First-principles data

With HSE, we obtain for ordered Mg0.25Cd0.75Te (Amm2) a calculated largest Eg near the Fermi energy of 1.856 eV and a calculated HOMO-LUMO energy gap ΔEHL of 1.856 eV. With SG4, we obtain for ordered RuGe0.25Si0.75 (P4/mmm) (remark: doubtful: it includes the strain energy of another functional's geometry) a formation energy of -0.67 eV/atom. Calculations on a Fe5CoPt4(1 1 0) slab (Pmmm) (d_slab = 8.6 Å) with optB88-vdW yield a magnetic moment of 1.76 Bohr magnetons per atom. With r²SCAN, we obtain for a substitutional Nb impurity at the Mn site (Nb_Mn) in rock-salt MnN (1 out of 16) (remark: not the ground state) an energy of substitution of -1.32 eV. With r²SCAN+D3(BJ), we obtain for W substituting for Nb in Cu3Nb2O8 (P-1) (1 in 4) (remark: not the ground state) a total magnetic moment per cell of 5 Bohr magnetons and a highest spin magnetic moment among all atomic sites of 0.665 Bohr magnetons. Calculations on the (110) surface of Ti2CO (I41/amd) (7.5 Å film) with r²SCAN yield a surface energy σ of 2.89 J/m2. Calculations on a Mg3Y3IrPt2(10-10) slab (P-62m) (d_slab = 12.6 Å) with r²SCAN yield a work function φ of 3.07 eV. Calculations on Ge2Bi2S2Te3 (R3m) with HSE yield a calculated largest Eg near the Fermi energy of 0.779 eV and a calculated HOMO-LUMO energy gap ΔEHL of 0.779 eV. Calculations on Co4Pt4Ni (I4/mmm) with DFT-LDA yield a N(E) within ~0.2 eV of EF of 1.036 states/eV per atom, a spin polarization ratio near the Fermi energy of -35.20 % and a highest spin magnetic moment among all atomic sites of 1.708 Bohr magnetons. Calculations on a (110) film of InP (about 10 Å thick, with As for the outermost P) with DFT-LDA yield an electron affinity of 4.15 eV. With DFT-LDA, we obtain for FeNi4Zn3 (P4/mmm) a N(E) within ~0.4 eV of EF of 0.589 states/eV per atom, a spin polarization ratio near the Fermi energy of -13.58 % and a highest spin magnetic moment among all atomic sites of 2.323 Bohr magnetons. With SevenNet-l3i5 (machine-learned potential), we obtain for Sr2Ni2Sn2N (C2/m) a Voigt–Reuss–Hill shear modulus of 17.85 GPa, an E_Hill of 48.11 GPa, a Poisson's ratio (Voigt–Reuss–Hill average) of 0.348, a longitudinal sound speed in the polycrystalline material of 3.581 km s⁻¹, a speed of sound (shear waves, polycrystal) of 1.730 km s⁻¹ and a θD^el of 207.7 K. Calculations on NaSbS2 (C2/m) with optB88-vdW (remark: doubtful) yield a hole conductivity effective mass (directional harmonic mean) of 0.793 m_0. Calculations on SrMg5Pd2 (Immm) with WC yield a N(E) within ~0.2 eV of EF of 0.501 states/eV per atom. Calculations on Ba2Cu3O5 (Cmmm) with GGA-PBEsol yield a bulk modulus of 105 GPa. Calculations on a 2D sheet of ordered HfS1.75Se0.25 (Cm) (layer count 2) with rVV10 (remark: doubtful) yield a conduction-band effective mass of 0.44 m_0.